Calculated properties

Crystal & Case & Method & Lowest zone-center optical phonon frequency (negative if imaginary) [cm⁻¹] \\
\hline
GaSe & 2D sheet, strained +1% along both in-plane axes & PBEsol & 53.35 \\